Within HSE06 hybrid DFT, a Si atom (bonded to 1 O at 1.68 Å, 1 Ge at 2.40 Å and 1 Si at 2.41 Å; 1.4 Å from the defect's centre; 0.6 Å into the Si0.5Ge0.5 from the interface) at an O vacancy (charge 0; 0.2 Å into the Si0.5Ge0.5 from the interface) in a stack of SiO2 on Si0.5Ge0.5(001) biaxially strained to the Si lattice constant (remark: one small model of the interface; the alloy is an ordered stand-in) is found to have a ground-state intrinsic atomic orbital charge q_IAO of Si of 0.57 e. Within r²SCAN ΔSCF on r²SCAN+rVV10 geometries, a Mo atom (in Cl3HMoO2; bonded to 2 O and 3 Cl, and to O of the surface) of the adsorbed product of the step O-MoCl4* + H2O2 → O-MoCl3(OOH)* + HCl (earlier: MoCl5 binds at O-H and loses Cl as HCl) on (101) face of alpha-cristobalite SiO2 carrying 4.9 hydroxyls per square nanometre as single silanols (coverage 0.61 per nm²) (remark: not checked against measurements; the product may have lower forms; about the mean of a spin-split line; functionals disagree widely; less sure for a transition metal in a compound) is found to have a core-level Mo 3d5/2 binding-energy shift relative to Mo bonded to 6 C in gaseous hexacarbonylmolybdenum of 3.43 eV, an initial-state part of the Mo 3d5/2 shift (relative to Mo bonded to 6 C in gaseous hexacarbonylmolybdenum) of 3.92 eV and a final-state (screening) part of the Mo 3d5/2 shift (relative to Mo bonded to 6 C in gaseous hexacarbonylmolybdenum) of -0.49 eV. An ordered monolayer of the carboxylic acid C12H24O3 (R-COOH → RCOO* + ½ H2, R = 11-hydroxyundecyl) on bare Au(111) substrate was studied in rev-vdW-DF2 (remark: not checked against measurements; without the herringbone reconstruction; a small difference, which magnifies errors), where its ΔE per added molecule (3.92 → 4.58 molecules/nm², ΔE < 0 favorable) equals -0.4 eV and its ΔE per added molecule (4.58 → 5.49 molecules/nm², ΔE < 0 favorable) equals -1.3 eV. a shorted capacitor of wurtzite Al0.67Sc0.33N (0001) between Au(001) electrodes (8 cation planes thick, ordered alloy with zigzag chains of the rarer cation, fcc Au strained to fit the film, abrupt single-domain model) was studied in r²SCAN+rVV10 (remark: not checked against measurements), where its out-of-plane zero-field polarization of the structure at the film center, relative to the layered hexagonal phase equals 101.3 μC cm⁻², its mid-film electric displacement equals 99.6 μC cm⁻², its mid-film ε_⊥ (vs. bulk clamped to the film's in-plane lattice) equals -0.5 % and its average out-of-plane polar cation–anion displacement in the bulk equals 0.50 Å. the reaction Zr(cyclo[C(CH3)CHCCHCH])* → Zr* + cyclo[C(CH3)CHCCHCH]* on Al-terminated D023-ZrAl3(110) was studied in rev-vdW-DF2 (remark: this method puts whole depositions too far uphill), where its ΔE_rxn (species adsorbed separately) equals 1.67 eV. Within HSE06 hybrid DFT, interstitial N next to Ti at the Hf position (N_{i}–Ti_{Hf}) in monoclinic hafnium(IV) oxide (charge +2, spin 1/2, about C1 symmetry, nucleus: N with 2 O at 1.35 to 1.36 Å, 3 Hf at 2.43 to 2.93 Å and 1 Ti at 2.59 Å, part of the defect and with the most spin) is found to have a principal component of A(¹⁴N) with the smallest absolute value of 1.61 MHz, an intermediate-magnitude principal value of the ¹⁴N hyperfine tensor of 3.38 MHz, a largest-magnitude principal value of the ¹⁴N hyperfine tensor of 131 MHz and a core-polarization contribution to the ¹⁴N isotropic hyperfine coupling constant of -42.2 MHz. V migration by the vacancy mechanism in ScAl (Pm-3m) (on Sc's site, paired with a vacancy of Sc) was studied in r2SCAN meta-GGA, where its QTAIM (Bader) net atomic charge of V at the saddle point equals 0.22 e, its m_V at the TS equals 2.36 Bohr magnetons, its saddle-point relaxation volume equals -8.6 Å^3, its minimum V-Al distance at the transition state equals 2.75 Å and its minimum V-Sc distance at the transition state equals 3.06 Å. An O atom (bonded to 4 In; to 3 In without the defect; 2.81 Å from the defect) at an O vacancy holding one H (charge -1; as H on metal; the missing O was bonded to 2 In, 1 Ga and 1 Zn; nearest metals Ga at 1.9 Å, Zn at 2.1 Å, In at 2.2 Å, In at 2.4 Å and In at 3.6 Å) in amorphous InGaZnO_x (In/Ga/Zn molar ratio 3/2/1) was studied in r2SCAN meta-GGA (remark: not checked against measurements; a learned potential made the glass; it may ionize in a larger cell; metals trap two of the electrons, and in HSE06 such forms are almost never as stable as charge +1; without the cell's charged background, about 0.2 eV higher per unit of positive charge; with the core hole its sign may differ), where its initial-state contribution to the O 1s binding energy shift from the average over O atoms in the defect-free film equals 0.42 eV and its initial-state O 1s core-level shift (CLS) from the same atom's binding energy in the pristine structure equals 0.46 eV. Within r²SCAN+rVV10, a near-interface O vacancy in interface model 3 of SiO2 on Si(001) (2.0 Å into the amorphous SiO2 from interface 1, total charge 0, reaction: Si-Si + H2O → Si-OH + H-Si) (remark: one path at one site in one model; not checked against measurements) is found to have a forward energy barrier of 1.04 eV, a reverse activation energy of 2.16 eV and an energy difference between final and initial states, E_f − E_i of -1.12 eV. gaseous B(CF3) (name: (trifluoromethyl)boron) was studied in G0W0@ωB97X-D3(BJ)//ωB97X-D3(BJ), where its ionisation energy of occupied level 1, counted from the highest, degenerate levels grouped equals 10.5 eV, its ionisation energy of occupied level 2, counted from the highest, degenerate levels grouped equals 15.4 eV, its ionisation energy of occupied level 3, counted from the highest, degenerate levels grouped equals 15.9 eV, its ionisation energy of occupied level 4, counted from the highest, degenerate levels grouped equals 16.5 eV and its ionisation energy of occupied level 5, counted from the highest, degenerate levels grouped equals 17.5 eV. Within DD-r²SCAN, a Zn vacancy next to N at the O position (VZn–NO) in wurtzite zinc monoxide (net spin 1 μB at charge +2 and 2 μB at charge +1) (remark: one charge is never the lowest (negative U); the same atoms are lower as another defect; it has rearranged away from the named sites; one vibration describes it poorly; such values missed their lab check) is found to have an effective vibrational energy ħΩ of the charge +2 state along the +2/+1 configuration coordinate of 61 meV and an effective vibrational energy ħΩ of the charge +1 state along the +2/+1 configuration coordinate of 25 meV. intergranular diffusion of Ti in fcc Ir along the (321)[-111] symmetric tilt CSL boundary (Σ7) was studied in r2SCAN meta-GGA (remark: this method missed its lab check), where its segregation energy from the energetically most favorable site in bulk iridium (negative if exothermic) equals -0.03 eV. Within r²SCAN ΔSCF, a Zn atom (neighbours O at 1.94 and 1.95 Å; H at 1.75 Å; nearest metal Zn at 2.67 Å; 1.56 Å from the defect) at an O vacancy holding one H (charge -1; as H on metal; the missing O was bonded to 1 In and 2 Zn; nearest metals Zn at 1.6 Å, Zn at 1.8 Å, In at 1.8 Å, In at 2.8 Å and Zn at 2.8 Å) in amorphous InGaZnO_x (In/Ga/Zn molar ratio 1/1/4) (remark: not checked against measurements; a learned potential made the glass; metals trap two of the electrons, and in HSE06 such forms are almost never as stable as charge +1; without the cell's charged background, about 0.2 eV higher per unit of positive charge) is found to have a Zn 2p chemical shift in binding energy, referenced to the average of all Zn sites in the defect-free film of 0.40 eV. Within DD-PBE0 on HSE06 geometries, Mn at the Ti position (MnTi) in anatase (titanium(IV) oxide) (charge -1, spin 2, about D2d symmetry, nucleus: Mn with 6 O at 1.90 to 2.02 Å, part of the defect and with the most spin) (remark: transition-metal guests' couplings missed their lab check; the orbital term is left out, and may be large) is found to have a ⁵⁵Mn isotropic hyperfine coupling constant of -146 MHz and a uniaxial hyperfine parameter b of manganese-55 (defined by A∥ = a + 2b) of -32.3 MHz. Within RPBE on rescaled rev-vdW-DF2 geometries, a single Nb-for-Cu substitution in the uppermost atomic plane of Cu(110) (remark: the same calculation in rev-vdW-DF2 missed its lab check on pure metals) is found to have a substitution energy of Nb for Cu relative to bulk Nb and bulk Cu of 1.99 eV and a segregation energy ΔE_seg referenced to a like site 3.7 Å beneath the surface (negative values favour this site) of 0.83 eV. ferroelectric t-PbZr0.5Ti0.5O3(001) (P4mm) between (001)-oriented nickel plates with no voltage across them (16 cation planes thick, ending in (Zr,Ti)O2 below and PbO above, ordered alloy, fcc Ni strained to fit the film, single domain, polarized toward the top interface) was studied in PBEsol on r²SCAN+rVV10 geometries (remark: the same calculation in HSE06 missed its lab check), where its electron Schottky barrier height with polarization pointing away from the interface equals 1.28 eV, its n-type Schottky barrier with polarisation pointing towards the interface equals 0.87 eV, its hole barrier Φ_h at the interface with negative bound polarization charge equals 1.12 eV and its hole injection barrier at the electrode to which the polarization points equals 1.52 eV. trimolybdenum silicide (Pm-3n) (Cr3Si-type structure, in tension along [100], other stresses relaxed) was studied in RPBE (remark: past the first instability in r2SCAN), where its Cauchy stress at 35% tensile strain equals 35.9 GPa and its Cauchy stress at 37.5% tensile strain equals 35.3 GPa. K on Al's site in wurtzite AlN (P63mc) (charge +1, spin 3/2, about C3v symmetry, nucleus: Al with 4 N at 1.88 to 1.90 Å, 3.25 Å from the atom with the most spin, mean of 3 alike) was studied in r²SCAN on HSE06 geometries (remark: a state with opposed spins is lower; the ground state is unsure), where its ²⁷Al quadrupolar coupling constant equals 1.78 MHz and its N↑ − N↓ in the atom's Voronoi cell equals -0.001 electrons. Within PBE0-D3(BJ)/SMD//B3LYP-D4, the rupture of the Ge–N bond of GeF3-NH2 (a molecular model of the oxidised surface of germanium nitride) by the HF2⁻ anion in water (3 further explicit waters, etchant at 1 mol/L, associative path) (remark: this method missed its lab check; no saddle was found, so a constrained structure stands in for it) is found to have a ΔG_TS1 relative to the sum of the isolated reactants (Ge–O bond making, T = 25 °C) of 30.5 kJ/mol. Within r²SCAN+rVV10, the reaction In-O + H2S → In-SH + H-O of one molecule with one In-O bond in In2O3 in non-crystalline form (at one 2.32 Å bond picked for a low product, with the attacked In bonded to 5 O, and the leaving O to 4 In at angles of 90°, 105° and 135° to the bond) (remark: a learned potential made the glass; other bonds change too; the molecule falls apart with no barrier; includes a lasting rearrangement of the glass) is found to have a ZPE correction to the reaction energy (from the gas-phase molecule and pristine glass) of 0.21 eV. Within CCSD(T)//ωB97X-D3(BJ), the gas-phase ion-pair formation e⁻ + Co(NH2)(chd) → Co(chd)⁺ + NH2⁻ + e⁻ (chd: 1,3-cyclohexadiene) (remark: not checked against measurements; a ground state's spin is unsure; spin-contaminated) is found to have a thermodynamic threshold energy at 0 K of 8.67 eV. Within r²SCAN-D4//rev-vdW-DF2, the sublimation Al2(C8H15N2)2(Et)4(s) → Al2(C8H15N2)2(Et)4(g) (C8H15N2 has SMILES CCC(C)N=C1CCC[N-]1) (molecular crystal, space group P21/c, 2 formula units per primitive cell) (remark: the same calculation in rev-vdW-DF2 missed its lab check on differences between like compounds) is found to have a heat of sublimation at 298 K of 139.9 kJ/mol. Within r²SCAN ΔSCF on HSE06 geometries, an O atom (bonded to 2 Al at 1.76 to 1.78 Å and 1 Ga at 2.22 Å; 4.6 Å from the defect's centre; 1.0 Å into the amorphous Al2O3 from the interface) at an O vacancy (charge 0; 0.8 Å into the β-Ga2O3 from the interface) in a stack of amorphous Al2O3 on the (-201) surface of β-Ga2O3 (remark: atoms' shifts narrowly missed their lab check; one small model of the interface; the glass has partly ordered) is found to have an O 1s CLS vs. the same atom with the defect absent of 0.01 eV. the gas-phase conversion of SiH(CH3)2(OCH3) to SiH(CH3)(OCH3)2 via protonolysis by CH3OH with release of CH4 was studied in transition-state theory with Eckart tunneling on PW6B95-D3(BJ)//ωB97X-D3(BJ) (remark: the same calculation in ωB97M-V missed its lab check on rates), where its log10 of the high-pressure-limit rate constant (cm³ molecule⁻¹ s⁻¹) at 100 °C equals -36.7, its log10 of the high-pressure-limit rate constant (cm³ molecule⁻¹ s⁻¹) at 200 °C equals -32.2, its log10 of the high-pressure-limit rate constant (cm³ molecule⁻¹ s⁻¹) at 300 °C equals -29.1 and its log10 of the high-pressure-limit rate constant (cm³ molecule⁻¹ s⁻¹) at 400 °C equals -27.0. adsorbed SiH2I on the Ni-terminated δ-phase Ni2Si(100) slab (lattice parameters b < a < c) with a preadsorbed Cl coverage of 5.7 nm⁻² (1.05 nm² cell) was studied in rev-vdW-DF2, where its shortest Si–Ni bond length between adsorbate and surface equals 2.29 Å, its shortest I–Ni bond length between adsorbate and surface equals 2.52 Å, its Si–H bond distance in the adsorbate equals 1.49 Å and its Si–I bond distance in the adsorbate equals 2.64 Å. Within harmonic transition-state theory on RPBE//rev-vdW-DF2, the reaction MoHCp(CO)3* → MoH(cyclo[CCHCHCHCH])(CO)3* + H* on Mo(110) precovered with 11.4 O per nm² (1.75 nm² cell) (remark: a bond is so stretched that an adsorbate may be little more than its pieces; it may split as it lands; the layer has a lower arrangement that the search missed; the barrier may be far too high, as the path may not begin at the reactant's lowest pose; may be too fast, as any rise to the separated fragments isn't counted) is found to have a log₁₀ of the forward rate constant k_f (s⁻¹) at 200 °C of -13.2, a log₁₀ of the forward rate constant k_f (s⁻¹) at 300 °C of -8.7 and a log₁₀ of the forward rate constant k_f (s⁻¹) at 400 °C of -5.5. Within LAK with a full core hole on r²SCAN geometries, an O atom (neighbours Zn at 1.88 Å (which has 3 O), Zn at 1.99 Å (4 O), Zn at 2.14 Å (4 O), In at 2.20 Å (6 O); 3.05 Å from the defect) at an O vacancy (charge +2; the missing O was bonded to 4 Zn; nearest metals Zn at 2.0 Å, Zn at 2.1 Å, Zn at 2.3 Å, Zn at 2.5 Å and Zn at 3.5 Å) in a-In-Zn-O (cation ratio In:Zn = 1:2) (remark: such values missed their lab check; a learned potential made the glass; includes a lasting rearrangement of the glass) is found to have an O K-edge XANES onset shift (same atom, with defect minus without) of -0.58 eV and an O K-edge XANES centroid shift (same atom, with defect minus without) of 0.02 eV. Fe at the Ga position next to As at the N position (FeGa–AsN) in wurtzite gallium mononitride (charge -1, spin 2, about C1 symmetry, nucleus: Ga with 4 N at 1.90 to 1.96 Å, 3.26 Å from the atom with the most spin) was studied in r²SCAN on HSE06 geometries, where its e²qQ/h for ⁶⁹Ga equals -13.7 MHz and its N↑ − N↓ in the atom's Voronoi cell equals 0.007 electrons. Within r²SCAN+rVV10//rev-vdW-DF2, the reaction Ru(C6H6)(chd)* → Ru(chd)* + C6H6* on Al-terminated RuAl(100) precovered with 4.3 C2H5 per nm² (1.61 nm² cell, chd: 1,3-cyclohexadiene) (remark: the same calculation in rev-vdW-DF2 missed its lab check on clean surfaces' barriers; the barrier may be too high, as the path starts above the reactants' lowest state; the saddle has no imaginary mode on a rigid slab) is found to have a transition-state energy relative to the adsorbed reactant of 1.95 eV and an apparent activation energy relative to the gas-phase reactant of 1.30 eV. a Ge dangling bond (backed by two Si and one Ge) with N in place of the Ge near the interface of SiO2 on relaxed Si0.75Ge0.25(001) (0.9 Å into the Si0.75Ge0.25 from interface 1) was studied in HSE06 hybrid DFT (remark: one site in one model; shallow levels aren't counted), where its equilibrium defect charge state across the full band gap of Si0.75Ge0.25 equals 0.00 e. Within transition-state theory on rev-vdW-DF2//r²SCAN+rVV10, the etch step (*N)2(*NH)SiH + HF(g) + H2O(g) → (*N)2SiHF···*NH2 + H2O(g) (HF adding across the Si-N back bond (to *NH), with H2O as the proton's relay) on Si-H/NH-terminated β-Si3N4(0001) at 6.0 and 6.0 nm⁻² respectively (1.50 nm² cell) (remark: r2SCAN+rVV10 missed its lab check on barriers; a lower path may exist) is found to have a log10(k/s⁻¹) for barrier crossing from the adsorbed state at 25 °C of -5.2, a log10(k/s⁻¹) for barrier crossing from the adsorbed state at 250 °C of 1.7 and a log10(k/s⁻¹) for barrier crossing from the adsorbed state at 600 °C of 5.3. Within LAK on r²SCAN geometries, an O atom (bonded to 3 In and 1 Ga; 3.83 Å from the defect) at interstitial H (charge +1; as a hydroxyl; nearest metals Ga at 2.4 Å, Ga at 2.4 Å, Ga at 2.4 Å, In at 2.8 Å and In at 2.9 Å) in a-In-Ga-O (cation ratio In:Ga = 2:1) (remark: such values missed their lab check; a learned potential made the glass) is found to have an electric quadrupole coupling constant C_Q of the O-17 nucleus of 2.82 MHz.